crystal & symmetry & functional & result \\
\hline
triclinic C6H10NO5P & P-1 & r²SCAN+rVV10 & m* of holes at 11° from the a-axis 5.2 mₑ; hole mass 14° off the (010) normal 12 mₑ; hole effective mass m_h* at 11° from the (001) normal 18 mₑ \\
triclinic C12H14N4O6Zn & P-1 & r²SCAN+rVV10 & hole effective mass at 19 degrees from the crystallographic c direction 2.3 mₑ; effective mass of holes at 7° to the b-axis 5.9 mₑ; hole eff. mass (17° from bc-plane normal) 45 mₑ \\
triclinic C8H6N6O5 & P-1 & r²SCAN+rVV10 & hole effective mass at 13° from [101] 4.6 mₑ; hole mass 12° off the (010) normal 8.6 mₑ; hole eff. mass (29° from bc-plane normal) 22 mₑ \\
monoclinic NpIBr6 & C2/m & r²SCAN+rVV10 & hole effective mass at 8 degrees from the crystallographic c direction 4.9 mₑ; b-axis hole mass m_h,b 5.4 mₑ; hole eff. mass (8° from bc-plane normal) 31 mₑ \\
orthorhombic CuC2O4·3H2O & Pcca & r²SCAN+rVV10 & hole mass along the a-axis 16 mₑ \\
triclinic C10H10BiBr5N2 & P-1 & r²SCAN+rVV10 & m* of holes at 14° from the a-axis 7.3 mₑ; hole effective mass m_h* at 13° from the (001) normal 24 mₑ; hole mass 19° off the (010) normal 32 mₑ \\
monoclinic HfGdF7 & P21 & r²SCAN & b-axis hole mass m_h,b 22 mₑ \\
orthorhombic YP5O14 & - & r²SCAN & hole mass along the a-axis 8.9 mₑ; hole effective mass along [001] 15 mₑ; b-axis hole mass m_h,b 24 mₑ \\
Tl2PtI4Br2 & C2/m & r²SCAN+rVV10 & b-axis hole mass m_h,b 0.53 mₑ; hole effective mass along [001] 0.73 mₑ; m_h* normal to the bc plane 24 mₑ \\
monoclinic ErP5O14 & - & r²SCAN & hole effective mass along [001] 3.8 mₑ; hole mass along the a-axis 11 mₑ; b-axis hole mass m_h,b 15 mₑ \\
orthorhombic NpLiSbS4 & Imma & r²SCAN+rVV10 & hole effective mass along [001] 0.43 mₑ; b-axis hole mass m_h,b 0.60 mₑ; hole mass along the a-axis 1.1 mₑ \\
rhombohedral RaF4 & R-3m & r²SCAN & hole effective mass m_h* in the (001) plane 30 mₑ; hole effective mass along [001] 0.33 mₑ \\
TiSnS3 & Pnma & r²SCAN+rVV10 & hole mass along the a-axis 0.41 mₑ; b-axis hole mass m_h,b 0.65 mₑ; hole effective mass along [001] 1.0 mₑ \\
NbON & C2/m & r²SCAN & b-axis hole mass m_h,b 1.5 mₑ; hole effective mass at 9 degrees from the crystallographic c direction 3.5 mₑ; hole eff. mass (9° from bc-plane normal) 9.6 mₑ \\
orthorhombic Ra3Na4P4 & Immm & r²SCAN+rVV10 & b-axis hole mass m_h,b 0.36 mₑ; hole mass along the a-axis 0.87 mₑ; hole effective mass along [001] 4.3 mₑ \\
C16H14CoN8 & P21/c & r²SCAN+rVV10 & hole effective mass along [001] 1.1 mₑ \\
GdSBr & P21/c & r²SCAN+rVV10 & hole effective mass along [001] 0.35 mₑ; b-axis hole mass m_h,b 6.4 mₑ \\
monoclinic Ba3As2S7 & C2/c & r²SCAN+rVV10 & b-axis hole mass m_h,b 14 mₑ; m* of holes at 10° from the a-axis 14 mₑ; hole effective mass m_h* at 10° from the (001) normal 17 mₑ \\
orthorhombic MnMgBaS3 & Cmcm & r²SCAN & hole effective mass along [001] 1.5 mₑ; b-axis hole mass m_h,b 3.5 mₑ; hole mass along the a-axis 12 mₑ \\
orthorhombic Ti3Cr2La2Ba3O15 & Cmmm & r²SCAN+U & hole mass along the a-axis 3.4 mₑ; hole effective mass along [001] 7.7 mₑ \\
monoclinic CsSeO3F & P21/c & r²SCAN & hole effective mass m_h* at 14° from the (001) normal 38 mₑ; b-axis hole mass m_h,b 49 mₑ \\
orthorhombic NiSrF4 & Cmc21 & r²SCAN+U & hole effective mass along [001] 5.9 mₑ \\
Rb2IF7 & C2/c & r²SCAN & m_h* normal to the bc plane 16 mₑ; b-axis hole mass m_h,b 20 mₑ; hole effective mass along [001] 30 mₑ \\
YbPuO4 & R-3m & r²SCAN & hole effective mass m_h* in the (001) plane 2.2 mₑ; hole effective mass along [001] 1.6 mₑ \\